DFT results

formula; symmetry; case; theory; remark; result
Ru5Nb3B2; No. 127; r2SCAN structure; r²SCAN + Boltzmann transport with a constant mean free path; "this method missed its lab check; so anisotropic that a polycrystal's value can lie far from the mean"; "ordinary R_H at 295 K (H ∥ a, low-field limit, negative if electron-like) 6.07 ×10⁻¹⁰ m³/C; R_H (ordinary, B → 0, B ∥ c, T = 295 K, negative if electron-like) 72.3 ×10⁻¹⁰ m³/C; ordinary R_H at 295 K (low-field limit, directional average, negative if electron-like) 28.1 ×10⁻¹⁰ m³/C"
silicon (Si); -; B–vacancy defect pair (B_{Si}–V_{Si}), net spin 1 μB at charge 0 and 2 μB at charge -1; HISS + one-dimensional multiphonon theory with HSE06 coupling; "the spin is unsure; the carrier changes its orbital on the way; from an extrapolated curve; other routes probably dominate; such values missed their lab check badly, and real capture can be far faster"; direct multiphonon hole capture cross-section at room temperature, charge state -1 1.7e-22 cm²
rutile-type TiO2 with 1 Be on the Ti sublattice and 2 F on the O sublattice per 16-formula-unit cell; -; lowest arrangement found, stress-free, space group P1, the ideal rutile cell's axes a ≤ b; LDA; "the same calculation in r2SCAN+rVV10 missed its lab check; the rutile cell is partly reconstructed; the rutile cell can't hold a distortion that may lower it; undoped rutile TiO2 comes out much too soft"; "soft-mode frequency (E ∥ a) 81 1/cm; soft phonon frequency for polarization along b 95 1/cm; c-axis soft-mode frequency 98 1/cm; relative weight of the soft mode in the phonon part of the permittivity (E ∥ a) 0.18; proportion of the ionic dielectric response along b arising from the soft phonon 0.17; soft-mode fraction of the ionic dielectric constant along c 0.12"
H diffusion into the W(110) surface; -; the most weakly bound atom of an adsorbed layer of 15.8 H atoms/nm² (9 per cell), with the others left on the surface, from its most stable site on the surface to that up to 2.15 Å deep, no tunneling; BEEF-vdW + harmonic transition-state theory on rescaled rev-vdW-DF2 geometries and vibrations; "not checked against measurements; rough, as the saddle is mainly a motion of other atoms; the saddle leads to a state with another adatom moved"; "log10 k (k in s⁻¹) at 200 °C -0.8; log10 k (k in s⁻¹) at 300 °C 1.6; log10 k (k in s⁻¹) at 400 °C 3.3"
gas-phase reaction ZnH(OiPr) → ZnH(OH) + propene; -; -; transition-state theory on PBE0-D3(BJ); not checked against measurements; "log10 k_uni (s⁻¹) in the high-pressure limit at 200 °C -13.8; log10 k_uni (s⁻¹) in the high-pressure limit at 300 °C -8.9; log10 k_uni (s⁻¹) in the high-pressure limit at 400 °C -5.5"
ScAl2; No. 227; off-center Cl on the Al site; r2SCAN; -; "Ω_rel (supercell size: 192 sites) 9.1 Å^3; shortest defect–Al distance 2.42 Å; off-centre displacement of the Cl defect atom from its site 1.02 Å"
BN; F-43m; Mg on B's site, charge -1, no free-carrier scattering, 1e20 defects/cm³; HSE06 (partly with r²SCAN force constants) + T-matrix and Boltzmann transport; "the same calculation in r2SCAN missed its lab check on dopants that give free carriers; the defect's scattering is probably a little low"; lattice thermal conductivity κ_L at room temperature including only the force-constant perturbation of the defect 462 W/m-K
elementary step *BN → *B + *N on the Al/Co-terminated (110) surface of CoAl; -; -; rev-vdW-DF2; not checked against measurements; reaction energy at infinite separation of the adsorbed species 0.14 eV
a shorted capacitor of wurtzite GaN (0001) between N-ended NbN(111) electrodes; -; 8 cation planes thick, rock-salt NbN strained to fit the film, abrupt single-domain model, planes counted from the interface that the polarization points away from; r²SCAN+rVV10; not checked against measurements; "layer-averaged cation Bader charge (cation layer 7) 1.62 e; layer-averaged cation Bader charge (cation layer 8) 1.64 e"
5-layer stack of WS2 in AbA CaC BcB CbC BcB stacking; -; sites lettered from the bottom, anions in capitals; LDA; not checked against measurements; "lattice constant (fixed at the monolayer value) 3.131 Å; electrostatic potential jump from the vacuum below to the vacuum above 158.8 mV; out-of-plane dipole moment per unit area P_2D (positive upward) 1.406 pC/m"
Y,Ta-codoped polar orthorhombic Hf0.5Zr0.5O2 (Pca2₁) with 6.25% Y and 6.25% Ta on the cation sites; -; (001) film at -2% biaxial strain, one quasi-random Hf14Zr14Y2Ta2O64 cell; r²SCAN+rVV10; -; "mean BEC of Y 4.03 e; mean BEC of Hf 5.26 e; mean BEC of Zr 5.35 e; mean BEC of Ta 6.24 e; mean BEC of O -2.64 e"
the reaction SiH4* → SiH3* + H* on Si-terminated tetragonal MoSi2(112) precovered with 14.5 F per nm²; -; 1.24 nm² cell; harmonic transition-state theory on optB88-vdW//rev-vdW-DF2; "the same calculation in rev-vdW-DF2 missed its lab check on clean surfaces' barriers; the layer has a lower arrangement that the search missed; the barrier may be too high, as the path starts above the reactants' lowest state; the saddle has no imaginary mode on a rigid slab; the surface itself rearranges; the layer rearranges into a higher form than its reference, and a lower one may exist; may include a further rebuilding of the surface"; log₁₀ of the reaction probability per gas-surface collision at 300 °C, without blocking by the layer -12.5
NbAs; I41md; free-standing 1.21 nm thick (100) film, 7 atomic layers, 300 K, current along [001]; RPBE on rescaled r²SCAN geometries; "not checked against measurements; functionals differ widely on its moments; very sensitive to the Fermi level"; "ballistic conductance per unit width 1.71 G₀/nm; ballistic conductance per unit area 0.108 ×10¹⁵ S/m²; (G_bal/A)/(G_bal/A)_bulk 4.89; σ/σ_bulk (same constant τ) 2.83; percentage of ballistic conductance carried by majority-spin electrons 49 %"
Si–Ge bond cleavage in Si(OH)3-GeH3 (a cluster model of SiGe) by F⁻ in aqueous solution; -; 3 further explicit waters, etchant at 1 mol/L, associative path; ωB97M-V/C-PCM//B3LYP-D4; "this method missed its lab check; ωB97M-V's barriers for Ge and SiGe are far above those from measured etch rates"; "Gibbs free energy of activation ΔG‡ at 25 °C for the greatest climb from the reactants or any previously reached minimum 31.2 kJ/mol; log10 of the Eyring rate constant per bond (s⁻¹) at 25 °C and 1 M etchant 7.3"
amorphous In-Zn mixed oxide with a molar In-to-Zn ratio of 1:5; -; Zn atom (bonded to 5 O at 1.95 to 2.24 Å), defect-free, quenched sample 2; r2SCAN; "such values missed their lab check; a learned potential made the glass"; "C_Q (e²qQ/h) of ⁶⁷Zn -18.0 MHz; quadrupole asymmetry parameter η 0.70"
the Σ5 (310)[001] symmetric tilt grain boundary in bcc Mo; -; pulled along its normal at 0 K with the lateral lattice held, 52-site bicrystal 5.2 Å across at its narrowest with boundaries 13 Å apart, 450 eV cutoff, strain counted from the clean bicrystal's length; r2SCAN; -; "distance between the Mo-Mo neighbours that the load stretches most (at 0% strain) 2.53 Å; radius of the largest cavity at a strain of 0%, from its centre to the nearest nucleus 2.2 Å"
gas-phase dissociative electron attachment e⁻ + Mo(Me-amd) → Mo⁻ + Me-amd; -; Me-amd: N,N'-dimethylacetamidinato; CCSD(T)//ωB97X-D3(BJ); not checked against measurements; thermodynamic threshold energy at 0 K 2.05 eV
SiMe4 adsorbed on hydroxylated anatase TiO2(001), with 4.7 terminal OH per nm²; -; coverage 0.78 per nm², intact; r²SCAN+rVV10; the real surface's reconstruction is left out; "Bader net charge on the adsorbed molecule or its fragments 0.03 e; ΔE_vac on adsorption -0.13 eV"
gas-phase ligand exchange NbH3Cp2 + Al(CH3)3 → NbH2(CH3)Cp2 + AlH(CH3)2; -; -; PW6B95-D3(BJ)//ωB97X-D3(BJ); not checked against measurements; molar reaction enthalpy Δ_rH at T = 298 K 71.8 kJ/mol
amorphous MoO3 with 4.1 OH/nm² (model of the native oxide on Mo); -; reaction Ru(acac)2(CO)2 → Ru(acac)2(CO)* + CO (Ru(acac)2(CO)2 = bis(acetylacetonato)dicarbonylruthenium), 1.46 nm² cell; HSE06-D3(BJ)//r²SCAN+rVV10; "r2SCAN+rVV10 missed its lab check on barriers; from a constrained structure, not a true saddle; its electronic state is in doubt; one patch of a glass that a learned potential made"; "barrier height measured from the adsorbed state 1.76 eV; transition-state level, with the zero of energy at the separated reactants 0.50 eV"
aqueous [Cu(NH3)(H2O)4]²⁺; -; square pyramidal, doublet; B3LYP-D4/C-PCM with no outer waters; -; highest vibrational wavenumber in the harmonic approximation 3832 1/cm
HfO2 film on the Si(001) substrate; -; "Hf atom (bonded to 5 O at 1.97 to 2.21 Å and 1 Sb at 3.34 Å; bonded to the added Sb; 2.4 Å into the amorphous HfO2 from the interface) at a Si dangling bond (backed by three Si) with Sb in place of the Si (charge 0; 0.3 Å into the Si from the interface) in a stack"; HSE06 ΔSCF; "atoms' shifts narrowly missed their lab check; one small model of the interface; the frozen core made Hf's shifts 21% too large in test molecules"; Hf 4f core-level shift relative to the same atom in the defect-free structure -0.18 eV
OH-terminated 4H-SiC(0001) (one OH per surface Si atom); -; "Zr atom (in C8H26N4Zr; bonded to 4 N, and to 3 O of the surface) of reacted Zr(NMe2)4 (turned into C8H26N4Zr (with H2 from the slab, on O)), coverage 1.02 per nm²"; HSE06 ΔSCF on r²SCAN+rVV10 geometries; "not checked against measurements; an idealized termination; other products may be lower; less sure for a transition metal in a compound"; core-level Zr 3d5/2 binding-energy shift (relative to Zr bonded to 4 N in gaseous Zr(NMe2)4) 0.99 eV
N vacancy in a stack of orthorhombic Hf0.5Zr0.5O2 between TiN(111) electrodes with 5.6 more O per nm²; -; 3.5 Å inside the electrode from interface 1, at a site bonded to 6 Ti, 6.3×10¹³ per cm²; LAK; "one site in one model; not checked against measurements"; E_f at the electrode's E_F (N2 molecule reference) 2.92 eV